Relaxed structures from a DFT study of these cases, among others:
- the reaction ZrH* + F* + H2(g) → ZrH2* + HF(g) at a top Zr atom (originally bonded to 6 F) on β-ZrF4(-111)
- the reaction ZrH2* + 2 F* → Zr vacancy + ZrH2F2(g) at a top Zr atom (originally bonded to 6 F) on β-ZrF4(-111)
- the reaction Zr* + 4 F* → Zr vacancy + ZrF4(g) at a top Zr atom (originally bonded to 6 F) on β-ZrF4(-111)
- the reaction Zr* + 4 F* + 2 H2(g) → Zr vacancy + ZrH2F2(g) + 2 HF(g) at a top Zr atom (originally bonded to 6 F) on β-ZrF4(-111)
- the etch reaction ZrF4(s) + 2 H2(g) → ZrH2F2(g) + 2 HF(g) of bulk ZrF4 (C2/c)
- the reaction ZrH* + F* + SiH4(g) → ZrH2* + SiH3F(g) at a top Zr atom (originally bonded to 6 F) on β-ZrF4(-111)
- the reaction Zr* + 4 F* + 2 SiH4(g) → Zr vacancy + ZrH2F2(g) + 2 SiH3F(g) at a top Zr atom (originally bonded to 6 F) on β-ZrF4(-111)
- a top Zr atom (originally bonded to 6 F) carrying 1 H (the surface has 1 F fewer) on β-ZrF4(-111)

They can include metastable forms and reference structures, such as a clean host or a free molecule. Learned potentials proposed many of the starting structures, and made any amorphous part.

A slab (F106H2Zr27), relaxed in r2SCAN+rVV10 with the first 40 atoms held:
135
Lattice="12.5928 0 0 -5.6259 14.2797 0 0 0 30" pbc="T T F"
F 6.562 5.092 6
F 6.148 13.282 6.018
F -0.37 8.184 6.238
F 1.135 10.67 6.421
F 6.27 8.835 6.526
F -0.159 4.394 6.559
F 0.443 13.901 6.705
F 3.51 0.959 6.776
F 0.489 1.557 6.794
F 4.364 11.042 6.801
F -3.847 11.376 6.829
F 8.179 2.036 6.931
F 2.119 6.652 6.933
F -2.265 6.295 7.135
F 5.268 2.695 7.272
Zr 12.093 0.12 7.498
Zr 0.02 9.569 7.461
F -1.667 10.677 7.642
F 10.385 1.208 7.726
Zr 5.885 4.556 7.659
F 4.163 5.598 7.713
Zr 5.387 9.849 7.846
Zr 4.942 0.502 7.925
Zr -1.109 5.087 8.024
F 9.955 3.728 8.215
F 3.912 8.376 8.154
F -2.123 13.208 8.306
F -4.617 13.315 8.34
F 6.993 10.913 8.529
F 7.528 3.866 8.616
F 1.436 8.527 8.563
Zr -3.421 11.593 8.655
F 5.202 13.104 8.728
Zr 8.681 2.07 8.759
F 0.542 6.084 8.799
Zr 2.582 6.747 8.757
F -1.248 8.412 8.835
F 6.688 1.378 8.873
F 6.454 6.139 8.859
F 0.396 10.797 9.154
F 8.806 0.088 9.427
F -0.16 1.017 9.447
F -0.335 3.637 9.422
F 6.244 8.607 9.368
F -3.401 9.61 9.392
F 3.973 1.581 9.531
F 4.362 10.82 9.512
F 0.039 13.418 9.467
F 5.011 4.009 9.559
F 2.663 4.802 9.728
F -1.973 6.066 9.752
F 4.319 6.814 10.056
F 8.28 7.295 10.152
F -1.77 11.549 10.184
F 2.123 12.15 10.191
F 10.343 2.11 10.258
Zr 4.058 12.67 10.344
Zr -2.415 7.985 10.422
F 1.685 2.577 10.483
F -4.291 12.048 10.6
Zr 6.22 7.134 10.742
F 7.94 2.621 10.805
Zr 3.632 3.164 10.753
F 1.885 7.288 10.807
Zr 0.121 11.918 10.85
Zr -0.341 2.304 11.007
F 5.931 12.81 11.098
F 6.871 5.17 11.175
F -0.482 7.867 11.151
F 0.775 9.958 11.445
F 5.578 2.867 11.606
F 5.595 8.942 11.651
F 0.307 0.473 11.794
F -0.782 4.218 11.805
F -2.537 9.375 11.819
F -0.48 13.771 11.849
F 3.602 14.048 11.857
F 4.027 11.377 11.958
F 3.47 1.683 12.147
F 9.285 4.259 12.15
F -2.521 6.692 12.135
F 3.104 9.043 12.212
F 3.29 4.408 12.325
F -3.087 13.616 12.28
F 4.989 6.52 12.392
F 7.428 7.384 12.41
Zr 7.304 3.668 12.469
Zr 1.084 8.201 12.5
F 1.439 12.132 12.533
Zr -5.039 12.79 12.493
F -1.005 11.423 12.556
F 10.93 1.892 12.672
F 0.899 2.617 12.827
F -3.792 11.204 13.085
F 6.286 11.211 13.135
F -0.05 6.517 13.216
Zr 4.717 9.799 13.294
F 8.124 2.031 13.436
Zr -1.746 5.168 13.39
F 2.465 6.909 13.381
Zr 4.095 0.045 13.526
F -0.745 8.896 13.548
F 5.537 13.618 13.51
F 5.642 4.23 13.61
Zr 9.713 0.63 13.77
F 7.83 5.228 13.811
F 5.295 1.467 14.016
F 1.548 9.673 13.985
Zr -2.144 10.388 14.005
Zr 4.009 5.601 14.098
F 9.097 8.761 14.065
F 6.489 8.935 14.206
F -4.726 13.435 14.25
F -0.11 4.308 14.431
H 2.125 4.988 14.381
F 3.575 11.108 14.424
F 0.187 13.334 14.418
F 2.742 13.55 14.402
F 2.689 1.282 14.524
F 10.053 3.799 14.477
Zr 7.759 7.261 14.515
F 4.082 8.477 14.534
F -2.177 12.64 14.47
Zr 1.707 3.185 14.604
F 9.826 6.433 14.648
Zr 1.502 11.729 14.596
H 3.591 3.693 14.693
F 5.879 6.482 14.798
F -0.318 10.921 15.023
F 10.24 1.134 15.496
F -2.695 10.382 15.803
F 3.667 5.952 15.916
F 1.254 2.903 16.392
F 7.899 7.465 16.372
F 1.864 11.906 16.429

A slab (F106H2Zr27), relaxed in r2SCAN+rVV10 with the first 40 atoms held:
135
Lattice="12.5928 0 0 -5.6259 14.2797 0 0 0 30" pbc="T T F"
F 6.562 5.092 6
F 6.148 13.282 6.018
F -0.37 8.184 6.238
F 1.135 10.67 6.421
F 6.27 8.835 6.526
F -0.159 4.394 6.559
F 0.443 13.901 6.705
F 3.51 0.959 6.776
F 0.489 1.557 6.794
F 4.364 11.042 6.801
F -3.847 11.376 6.829
F 8.179 2.036 6.931
F 2.119 6.652 6.933
F -2.265 6.295 7.135
F 5.268 2.695 7.272
Zr 12.093 0.12 7.498
Zr 0.02 9.569 7.461
F -1.667 10.677 7.642
F 10.385 1.208 7.726
Zr 5.885 4.556 7.659
F 4.163 5.598 7.713
Zr 5.387 9.849 7.846
Zr 4.942 0.502 7.925
Zr -1.109 5.087 8.024
F 9.955 3.728 8.215
F 3.912 8.376 8.154
F -2.123 13.208 8.306
F -4.617 13.315 8.34
F 6.993 10.913 8.529
F 7.528 3.866 8.616
F 1.436 8.527 8.563
Zr -3.421 11.593 8.655
F 5.202 13.104 8.728
Zr 8.681 2.07 8.759
F 0.542 6.084 8.799
Zr 2.582 6.747 8.757
F -1.248 8.412 8.835
F 6.688 1.378 8.873
F 6.454 6.139 8.859
F 0.396 10.797 9.154
F -0.265 3.597 9.336
F 6.28 8.591 9.326
F -3.403 9.612 9.408
F 8.816 0.097 9.464
F -0.195 0.923 9.491
F 4.407 10.837 9.537
F 0.057 13.413 9.464
F 4.062 1.552 9.591
F 5.004 3.987 9.565
F 2.633 4.786 9.677
F -1.961 6.071 9.747
F 4.337 6.814 10.069
F 8.298 7.27 10.125
F 10.35 2.165 10.181
F -1.761 11.553 10.175
F 2.154 12.143 10.183
F 1.736 2.457 10.322
Zr -2.409 7.986 10.424
Zr 4.082 12.696 10.382
F -4.273 12.063 10.615
Zr 6.255 7.14 10.714
F 7.929 2.629 10.808
Zr 3.604 3.17 10.764
F 1.883 7.267 10.811
Zr 0.137 11.921 10.834
Zr -0.319 2.322 10.936
F -0.47 7.863 11.148
F 5.963 12.837 11.12
F 6.815 5.164 11.225
F 0.796 9.944 11.439
F 5.577 2.815 11.648
F 5.659 8.993 11.59
F -0.891 4.266 11.661
F -2.505 9.375 11.827
F 0.347 0.537 11.905
F -0.478 13.801 11.854
F 3.72 14.079 11.897
F 4.038 11.339 11.987
F 3.524 4.638 12.128
F -2.528 6.707 12.116
F 3.426 1.745 12.233
F 9.232 4.261 12.164
F 3.132 8.958 12.197
F -3.079 13.637 12.321
F 5.064 6.677 12.413
F 7.477 7.397 12.4
F 10.903 1.941 12.532
Zr 7.277 3.621 12.489
Zr 1.08 8.188 12.493
F -0.993 11.438 12.532
F 1.452 12.133 12.495
Zr -5.021 12.794 12.516
F 0.952 2.928 12.551
F -3.747 11.2 13.084
F 6.31 11.164 13.098
F -0.108 6.514 13.225
Zr -1.729 5.125 13.331
Zr 4.755 9.734 13.261
F 8.17 2.012 13.424
F 2.344 6.726 13.388
Zr 4.128 0.056 13.539
F -0.707 8.903 13.551
F 5.599 13.585 13.575
F 5.547 4.246 13.653
F 7.792 5.175 13.844
Zr 9.891 0.715 13.857
F 1.6 9.672 13.945
Zr 4.086 5.761 14.039
Zr -2.097 10.401 13.999
F 9.134 8.759 14.091
F 5.195 1.523 14.159
H -0.101 4.285 14.192
F 6.483 8.908 14.209
F 4.124 8.177 14.345
F -4.691 13.294 14.315
F 2.9 13.486 14.278
F 10.179 3.706 14.448
F 2.789 4.028 14.396
F 0.276 13.385 14.376
Zr 7.819 7.231 14.493
F 3.658 10.963 14.479
F -2.111 12.652 14.484
F 2.583 1.16 14.62
Zr 1.174 2.722 14.601
F 9.813 6.369 14.621
Zr 1.601 11.769 14.556
F -0.407 1.568 14.67
F 5.924 6.451 14.836
F -0.233 10.97 14.957
F 9.74 1.091 15.682
F 3.613 5.943 15.845
F -2.591 10.382 15.812
H 0.789 3.591 16.163
F 7.921 7.478 16.346
F 1.924 11.948 16.395

A slab (F106H2Zr27), relaxed in r2SCAN+rVV10 with the first 40 atoms held:
135
Lattice="12.5928 0 0 -5.6259 14.2797 0 0 0 30" pbc="T T F"
F 6.562 5.092 6
F 6.148 13.282 6.018
F -0.37 8.184 6.238
F 1.135 10.67 6.421
F 6.27 8.835 6.526
F -0.159 4.394 6.559
F 0.443 13.901 6.705
F 3.51 0.959 6.776
F 0.489 1.557 6.794
F 4.364 11.042 6.801
F -3.847 11.376 6.829
F 8.179 2.036 6.931
F 2.119 6.652 6.933
F -2.265 6.295 7.135
F 5.268 2.695 7.272
Zr 12.093 0.12 7.498
Zr 0.02 9.569 7.461
F -1.667 10.677 7.642
F 10.385 1.208 7.726
Zr 5.885 4.556 7.659
F 4.163 5.598 7.713
Zr 5.387 9.849 7.846
Zr 4.942 0.502 7.925
Zr -1.109 5.087 8.024
F 9.955 3.728 8.215
F 3.912 8.376 8.154
F -2.123 13.208 8.306
F -4.617 13.315 8.34
F 6.993 10.913 8.529
F 7.528 3.866 8.616
F 1.436 8.527 8.563
Zr -3.421 11.593 8.655
F 5.202 13.104 8.728
Zr 8.681 2.07 8.759
F 0.542 6.084 8.799
Zr 2.582 6.747 8.757
F -1.248 8.412 8.835
F 6.688 1.378 8.873
F 6.454 6.139 8.859
F 0.396 10.797 9.154
F 6.273 8.595 9.336
F -0.28 3.614 9.365
F -3.404 9.609 9.402
F 8.813 0.097 9.463
F -0.185 0.942 9.481
F 4.399 10.835 9.533
F 0.054 13.412 9.461
F 4.049 1.559 9.571
F 5.008 3.991 9.565
F 2.636 4.788 9.673
F -1.964 6.07 9.75
F 4.332 6.814 10.066
F 8.292 7.273 10.133
F 10.352 2.161 10.185
F -1.765 11.549 10.174
F 2.148 12.144 10.183
F 1.728 2.479 10.34
Zr -2.415 7.987 10.42
Zr 4.076 12.692 10.38
F -4.278 12.052 10.615
Zr 6.246 7.139 10.721
F 7.936 2.638 10.812
Zr 3.607 3.168 10.755
F 1.876 7.266 10.81
Zr 0.132 11.92 10.834
Zr -0.317 2.314 10.956
F 5.954 12.806 11.122
F 6.821 5.165 11.223
F -0.478 7.864 11.15
F 0.785 9.945 11.436
F 5.582 2.819 11.64
F 5.647 8.987 11.603
F -0.852 4.258 11.709
F -2.52 9.37 11.829
F -0.476 13.798 11.844
F 0.32 0.504 11.879
F 3.718 14.073 11.897
F 4.024 11.335 11.986
F 3.497 4.616 12.138
F -2.532 6.705 12.119
F 3.453 1.716 12.188
F 9.242 4.268 12.182
F 3.118 8.959 12.195
F -3.087 13.627 12.304
F 5.049 6.659 12.407
F 7.466 7.392 12.407
F 10.887 1.936 12.536
Zr 7.273 3.625 12.491
Zr 1.075 8.194 12.491
F -1.007 11.438 12.532
F 1.444 12.128 12.494
Zr -5.029 12.784 12.515
F 0.955 2.823 12.613
F -3.761 11.195 13.09
F 6.297 11.166 13.118
F -0.115 6.524 13.232
Zr -1.732 5.148 13.338
Zr 4.737 9.737 13.269
F 8.163 2.019 13.428
F 2.334 6.735 13.386
Zr 4.118 0.054 13.518
F -0.719 8.904 13.551
F 5.593 13.593 13.589
F 5.529 4.229 13.653
Zr 9.876 0.713 13.86
F 7.772 5.172 13.85
F 1.587 9.677 13.944
Zr 4.049 5.726 14.03
Zr -2.11 10.396 14
F 9.115 8.757 14.101
F 5.174 1.517 14.161
F 6.468 8.904 14.218
H 2.721 4.12 14.317
H -0.062 4.34 14.265
F -4.691 13.321 14.303
F 2.882 13.491 14.277
F 4.1 8.206 14.363
F 0.263 13.385 14.364
F 2.554 1.225 14.533
F 10.197 3.731 14.466
Zr 7.785 7.231 14.505
F 3.64 10.977 14.48
F -2.126 12.666 14.48
F 9.793 6.374 14.622
Zr 1.585 11.772 14.558
F -0.456 1.639 14.696
Zr 1.163 2.755 14.698
F 5.895 6.442 14.842
F -0.25 10.973 14.958
F 9.712 1.098 15.683
F 3.563 5.87 15.837
F -2.606 10.391 15.812
F 7.905 7.467 16.358
F 1.905 11.954 16.397
F 1.256 3.255 16.503

A slab (F106H2Zr27), relaxed in r2SCAN+rVV10 with the first 40 atoms held:
135
Lattice="12.5928 0 0 -5.6259 14.2797 0 0 0 30" pbc="T T F"
F 6.562 5.092 6
F 6.148 13.282 6.018
F -0.37 8.184 6.238
F 1.135 10.67 6.421
F 6.27 8.835 6.526
F -0.159 4.394 6.559
F 0.443 13.901 6.705
F 3.51 0.959 6.776
F 0.489 1.557 6.794
F 4.364 11.042 6.801
F -3.847 11.376 6.829
F 8.179 2.036 6.931
F 2.119 6.652 6.933
F -2.265 6.295 7.135
F 5.268 2.695 7.272
Zr 12.093 0.12 7.498
Zr 0.02 9.569 7.461
F -1.667 10.677 7.642
F 10.385 1.208 7.726
Zr 5.885 4.556 7.659
F 4.163 5.598 7.713
Zr 5.387 9.849 7.846
Zr 4.942 0.502 7.925
Zr -1.109 5.087 8.024
F 9.955 3.728 8.215
F 3.912 8.376 8.154
F -2.123 13.208 8.306
F -4.617 13.315 8.34
F 6.993 10.913 8.529
F 7.528 3.866 8.616
F 1.436 8.527 8.563
Zr -3.421 11.593 8.655
F 5.202 13.104 8.728
Zr 8.681 2.07 8.759
F 0.542 6.084 8.799
Zr 2.582 6.747 8.757
F -1.248 8.412 8.835
F 6.688 1.378 8.873
F 6.454 6.139 8.859
F 0.396 10.797 9.154
F -0.286 3.599 9.348
F 6.28 8.592 9.329
F -3.405 9.607 9.402
F 8.803 0.088 9.455
F -0.145 0.949 9.491
F 4.397 10.833 9.533
F 0.05 13.421 9.467
F 3.991 1.578 9.556
F 5.037 3.987 9.575
F 2.658 4.778 9.659
F -1.966 6.073 9.747
F 4.336 6.813 10.071
F 8.295 7.268 10.125
F 10.326 2.143 10.162
F -1.765 11.549 10.171
F 2.145 12.138 10.182
Zr -2.414 7.988 10.417
Zr 4.072 12.693 10.38
F 1.694 2.581 10.538
F -4.276 12.049 10.612
Zr 6.255 7.139 10.714
F 7.929 2.641 10.815
Zr 3.634 3.181 10.77
F 1.876 7.261 10.81
Zr 0.13 11.922 10.833
Zr -0.357 2.322 10.974
F 5.956 12.789 11.108
F 6.818 5.163 11.234
F -0.476 7.852 11.153
F 0.778 9.944 11.438
F 5.639 8.983 11.59
F 5.585 2.799 11.662
F -0.845 4.291 11.665
F -2.507 9.372 11.826
F -0.496 13.811 11.846
F 0.275 0.508 11.923
F 3.731 14.072 11.893
F 4.019 11.325 11.99
F 3.538 4.662 12.117
F -2.538 6.711 12.11
F 3.44 1.744 12.219
F 9.249 4.267 12.174
F 3.115 8.947 12.192
F -3.115 13.637 12.312
F 5.068 6.672 12.414
F 7.474 7.403 12.402
F 10.791 1.976 12.505
Zr 7.289 3.618 12.498
Zr 1.072 8.191 12.492
F -1.012 11.45 12.53
F 1.438 12.134 12.487
Zr 7.548 12.77 12.513
H 0.664 2.762 12.645
F 6.304 11.124 13.087
F -3.752 11.192 13.077
Zr -1.731 5.145 13.318
F -0.123 6.53 13.255
Zr 4.735 9.722 13.262
F 8.165 2.02 13.439
F 2.326 6.715 13.379
Zr 4.098 0.044 13.527
F -0.716 8.91 13.551
F 5.562 13.512 13.576
F 5.527 4.23 13.656
F 7.779 5.171 13.847
Zr 9.924 0.705 13.874
F 1.591 9.68 13.937
Zr 4.069 5.744 14.018
Zr -2.106 10.399 13.998
H -0.073 4.27 14.092
F 9.107 8.769 14.095
F 6.454 8.894 14.222
F 5.066 1.517 14.264
F 2.633 3.999 14.293
F 4.101 8.144 14.337
F -4.729 13.251 14.32
F 2.897 13.477 14.272
F 0.263 13.396 14.353
F 2.447 1.138 14.495
F 10.208 3.764 14.49
Zr 7.798 7.231 14.498
F 3.651 10.95 14.49
F -2.138 12.657 14.488
F -0.569 1.509 14.588
Zr 1.066 2.681 14.603
F 9.797 6.388 14.607
Zr 1.597 11.784 14.552
F 5.901 6.436 14.835
F -0.242 10.985 14.945
F 9.656 1.106 15.683
F 3.585 5.827 15.827
F -2.588 10.378 15.814
F 0.796 3.249 16.376
F 7.901 7.471 16.351
F 1.903 11.954 16.395
